Simulation summary

GGA-PBEsol run on ordered AlAs0.5Sb0.5 (space group P-4m2), neutral antimony on the arsenic site (SbAs), 32-atom simulation cell finished: mean outward shift of the defect site's first shell of neighbours = 0.152 Å, largest shift of a host atom = 0.153 Å
r²SCAN run on TaSnSe4 (space group P2/m), sheet, 2 layers finished: work function = 5.40 eV
HSE run on BiSbSe3 (space group R3m), nanosheet, number of layers: 1 finished: calculated band gap = 1.22 eV
PET-MAD-S 1.6 (machine-learned potential) run on WC-type niobium(III) nitride (11-20), film 7.4 angstroms in thickness finished: surface energy = 3.31 J/m2
LDA run on Ta2CN (11-20) (space group P3m1), film 8.1 angstroms in thickness finished: calculated band gap = 0.00 eV
GGA-PBE run on ordered Si3Sn1.5Ge0.5C (space group P3), neutral silicon vacancy (VSi) (site 2 of 2), 36-atom supercell, referenced to the pure elements (remark: doubtful: it includes the strain energy of another functional's geometry) finished: formation energy = 2.72 eV
GGA-PBEsol run on ordered NbAs0.5P0.5 (010) (space group Imm2), film 6.8 angstroms in thickness finished: work function = 4.68 eV
GGA-PBEsol run on Ta2V (space group I4/mmm) finished: volume = 16.1 Å³/atom
GGA-PBE run on ordered In2Si1.5Ge0.5O7 (space group R-3m) finished: electron effective mass = 0.24 m_e
HSE06@PBE run on GaBAsSb (11-20) (space group R3m), film 7.7 angstroms in thickness finished: calculated band gap = 1.15 eV
r²SCAN+D3(BJ) run on Bi2O2Te (bismuth oxytelluride), (101) surface slab, thickness ≈ 8 Å, indices referred to the ordered cell, La substituted for the outermost Bi finished: electron affinity = 0.84 eV
GGA-PBEsol run on AgCuAl (space group C2/m) finished: volume = 14.5 Å³/atom